Computed values

We ran DFT-LDA on monoclinic (P21/c) HfO2 with Sr on 3.12% of the cation sites and W on 3.12% of the cation sites (stress-free, one quasi-random Hf30SrWO64 cell) (remark: not checked against measurements) and found that its relative energy with respect to the ferroelectric Pca2_1 phase is -40.7 meV per formula unit.
We ran r2SCAN+rVV10 on Mg,W co-doped antipolar orthorhombic Pbca HfO2 with 6.25% Mg and 6.25% W on the cation sites (stress-free, one quasi-random Hf28Mg2W2O64 cell) (remark: not checked against measurements) and found that its relative energy with respect to the ferroelectric Pca2_1 phase is -13.2 meV per formula unit.
We ran HSE06 on r2SCAN+rVV10 geometries on Si,Ce co-doped antipolar orthorhombic Pbca ZrO2 with 6.25% Si and 6.25% Ce on the cation sites (stress-free, one quasi-random Zr28Si2Ce2O64 cell) (remark: not checked against measurements) and found that its relative energy with respect to the ferroelectric Pca2_1 phase is 9.8 meV per formula unit.
When monoclinic ZrO2, space group P21/c, with Sr on 6.25% and Mo on 6.25% of cation sites (stress-free, one quasi-random Zr28Sr2Mo2O64 cell) is calculated with DFT (PBEsol) (remark: not checked against measurements), the relative energy with respect to the ferroelectric Pca2_1 phase is -31.1 meV per formula unit.
We ran DFT (PBEsol) on Ba,Nb co-doped antipolar orthorhombic Pbca HfO2 with 6.25% Ba and 12.5% Nb on the cation sites (stress-free, one quasi-random Hf26Nb4Ba2O64 cell) (remark: not checked against measurements) and found that its relative energy with respect to the ferroelectric Pca2_1 phase is -18.1 meV per formula unit.
When antipolar orthorhombic (Pbca) ZrO2 with Mg on 3.12% of the cation sites and W on 3.12% of the cation sites (stress-free, one quasi-random Zr30MgWO64 cell) is calculated with DFT (r2SCAN) (remark: not checked against measurements), the relative energy with respect to the ferroelectric Pca2_1 phase is -9.0 meV per formula unit.
When Hf0.25Zr0.75O2 + 6.25 at.% Ga (cation basis), orthorhombic Pbca, antipolar, with 1.56% of O sites empty to balance the dopant charge (stress-free, one quasi-random Zr23Hf7Ga2O63 cell) is calculated with DFT-LDA (remark: not checked against measurements), the relative energy with respect to the ferroelectric Pca2_1 phase is -0.2 meV per formula unit.
When monoclinic Hf0.5Zr0.5O2, space group P21/c, with Zn on 3.12% and W on 3.12% of cation sites (stress-free, one quasi-random Hf15Zr15ZnWO64 cell) is calculated with HSE06 on r2SCAN+rVV10 geometries (remark: not checked against measurements), the relative energy with respect to the ferroelectric Pca2_1 phase is -60.3 meV per formula unit.
When tetragonal (P42/nmc) ZrO2 with N on 1.56% and F on 1.56% of the anion sites (stress-free, Zr32O62NF cell) is calculated with DFT (PBEsol) (remark: the same calculation in r2SCAN+rVV10 missed its lab check), the relative energy with respect to the ferroelectric Pca2_1 phase is 30.6 meV per formula unit.
When monoclinic (P21/c) Hf0.5Zr0.5O2 with Ge on 3.12% of the cation sites and Ti on 3.12% of the cation sites (stress-free, one quasi-random Hf15Zr15GeTiO64 cell) is calculated with r2SCAN+rVV10 (remark: not checked against measurements), the relative energy with respect to the ferroelectric Pca2_1 phase is -38.1 meV per formula unit.
When AFE Pbca Hf0.5Zr0.5O2 containing substitutional C (3.12% of anion sites) and compensating O vacancies (3.12% of O sites) (stress-free, one quasi-random Hf16Zr16C2O60 cell) is calculated with DFT-LDA (remark: not checked against measurements), the relative energy with respect to the ferroelectric Pca2_1 phase is -6.5 meV per formula unit.